| Formula | Symmetry | System | Method | Remark | Result | measured |
|---|---|---|---|---|---|---|
| Au3 Sb1 Sn2 | - | thin (110)-oriented layer, ~13 Å thick, indexed on the ordered crystal's axes | HSE06 | doubtful | density of states within about 0.2 eV of the Fermi level 0.361 states/eV per atom | - |
| hexagonal Ag1 Pd5 Sn3 | P6_3/mcm | (10-10) facet, thickness t = 13.7 Å | r2SCAN+rVV10 | doubtful | density of states within about 0.2 eV of the Fermi level 0.371 states/eV per atom | - |
| tetragonal C1 Ti1 V1 | I4_1md | (110) facet, thickness t = 6.4 Å | r2SCAN | - | density of states within about 0.2 eV of the Fermi level 0.818 states/eV per atom | - |
| tetragonal Cu2 Ge2 U1 | I4/mmm | - | PBEsol | - | density of states within about 0.2 eV of the Fermi level 1.428 states/eV per atom; spin polarisation near the Fermi level 79.28 %; largest spin moment on one atom 2.116 μB | ordered moment = 1.6 μB (ThCr2Si2 type, for U) |
| trigonal Co1 Mo1 Ni1 | P3m1 | - | PBEsol | - | density of states within about 0.2 eV of the Fermi level 1.163 states/eV per atom; mean Fermi velocity 2.990 10⁵ m/s; spin polarisation near the Fermi level -5.19 %; largest spin moment on one atom 0.830 μB | - |
| YScIr | Pnma | (001) surface, 12.8 Å film | r2SCAN+rVV10 | - | density of states within about 0.2 eV of the Fermi level 0.881 states/eV per atom | - |
| cubic Al1 Ni1 Pd1 Rh1 | F-43m | (110) facet, thickness t = 4.2 Å | TM | - | density of states within about 0.2 eV of the Fermi level 0.987 states/eV per atom; spin polarisation near the Fermi level -62.27 %; largest spin moment on one atom 0.701 μB | - |
| Y5PtZn4 | P4/mmm | (110) surface, 10.0 Å film | BEEF-vdW | - | density of states within about 0.2 eV of the Fermi level 0.971 states/eV per atom | - |
| hexagonal Ni3 Ta1 | P6_3/mmc | - | optB86b-vdW | - | density of states within about 0.2 eV of the Fermi level 0.505 states/eV per atom | - |
| trigonal Cu1 Pd1 Sn2 | P-3m1 | - | r2SCAN+SOC | - | density of states within about 0.2 eV of the Fermi level 0.316 states/eV per atom; mean Fermi velocity 10.51 10⁵ m/s | - |
| tetragonal Ge1 O1 Sc1 | P4/nmm | (100) facet, thickness t = 7.4 Å | r2SCAN | - | density of states within about 0.2 eV of the Fermi level 0.293 states/eV per atom | - |
| trigonal Al6 Co1 Cu2 Rh1 | P3m1 | (11-20) facet, thickness t = 6.1 Å | r2SCAN | - | density of states within about 0.2 eV of the Fermi level 0.554 states/eV per atom | - |
| tetragonal Ru1 Ta1 Ti1 W1 | P4mm | (110) facet, thickness t = 8.9 Å | r2SCAN | - | density of states within about 0.2 eV of the Fermi level 0.794 states/eV per atom | - |
| tetragonal Al1 Ca1 Pt1 | P4/nmm | - | rev-vdW-DF2 | - | density of states within about 0.2 eV of the Fermi level 0.525 states/eV per atom | - |
| monoclinic Hf2 Se4 Ta1 Te2 | C2/m | 2D sheet, 2-layer stack | SCAN+rVV10 | - | density of states within about 0.2 eV of the Fermi level 0.354 states/eV per atom | - |
| Ag6 Au5 Ga1 | - | thin (001)-oriented layer, thickness ≈ 12 Å, indexed as {110} in the underlying tetragonal cell, Li substituted for the outermost Ag | HSEsol | doubtful | density of states within about 0.2 eV of the Fermi level 0.275 states/eV per atom | - |
| rhombohedral Ca1 N2 Ta1 | R-3m | (10-10) facet, thickness t = 4.5 Å | r2SCAN | - | density of states within about 0.2 eV of the Fermi level 0.345 states/eV per atom | - |
| monoclinic Ir1 Y8 Zn2 | C2/m | (110) facet, thickness t = 4.8 Å | N12 | - | density of states within about 0.2 eV of the Fermi level 1.254 states/eV per atom | - |
| hexagonal C1 Rh1 V2 | P6_3/mmc | (11-20) facet, thickness t = 7.1 Å | r2SCAN | - | density of states within about 0.2 eV of the Fermi level 0.830 states/eV per atom | - |
| tetragonal Ir3 Zn1 | I4/mmm | (100) facet, thickness t = 7.6 Å | r2SCAN | - | density of states within about 0.2 eV of the Fermi level 0.904 states/eV per atom | - |
| Y2Ni3Cu | P63/mmc | (10-10) surface, 4.4 Å film | r2SCAN | - | density of states within about 0.2 eV of the Fermi level 0.884 states/eV per atom | - |
| FeCoGa | I4mm | (100) surface, 7.1 Å film | PBEsol | - | density of states within about 0.2 eV of the Fermi level 0.969 states/eV per atom; spin polarisation near the Fermi level -57.56 %; largest spin moment on one atom 2.696 μB | - |
| tetragonal Al4 Ge1 Pt1 | P4/mmm | (101) facet, thickness t = 13.8 Å | r2SCAN+SOC | - | density of states within about 0.2 eV of the Fermi level 0.171 states/eV per atom | - |
| LaRh6In5 | Cmmm | (010) surface, 20.4 Å film | HSE06 | - | density of states within about 0.2 eV of the Fermi level 0.362 states/eV per atom | - |
| orthorhombic Pd2 Sn1 | Pnma | (010) facet, thickness t = 4.3 Å | r2SCAN | - | density of states within about 0.2 eV of the Fermi level 0.748 states/eV per atom | - |
| PtSn4-type IrSn4 | - | (010) facet, thickness t = 23.0 Å | r2SCAN | doubtful | density of states within about 0.2 eV of the Fermi level 0.325 states/eV per atom | - |
| tetragonal Au1 Pd1 Sc2 | P4/mmm | (110) facet, thickness t = 7.0 Å | HISS | - | density of states within about 0.2 eV of the Fermi level 0.493 states/eV per atom | - |
| tetragonal Ba2 Ni1 O4 | I4/mmm | (001) facet, thickness t = 19.3 Å | r2SCAN | - | density of states within about 0.2 eV of the Fermi level 0.924 states/eV per atom | - |
| Ga1 Mg2 Pt1 Sr1 | - | thin (100)-oriented layer, thickness ≈ 9 Å | r2SCAN | - | density of states within about 0.2 eV of the Fermi level 0.524 states/eV per atom | - |
| XA-type Fe2CoSi | - | (110) facet, thickness t = 3.9 Å | r2SCAN+rVV10 | - | density of states within about 0.2 eV of the Fermi level 0.615 states/eV per atom; spin polarisation near the Fermi level -39.20 %; largest spin moment on one atom 2.993 μB | - |
| tetragonal Ag1 Ga5 Mg4 | P4/mmm | (101) facet, thickness t = 8.9 Å | r2SCAN-L | - | density of states within about 0.2 eV of the Fermi level 0.449 states/eV per atom | - |
| tetragonal Ag1 Ru1 Sc1 Y1 | P4mm | - | r2SCAN+rVV10 | - | density of states within about 0.2 eV of the Fermi level 0.558 states/eV per atom | - |